Simulation summary

Compound; Symmetry; Method; Volume [Å3/atom]
trigonal GeSb2O6; No. 149; r²SCAN+rVV10; 12
trigonal InSi54As18; No. 164; r2SCAN; 23